First-principles data

CdZnSSe (P3m1)
functional: DFT-PBEsol
enthalpy of formation: -0.6 eV atom⁻¹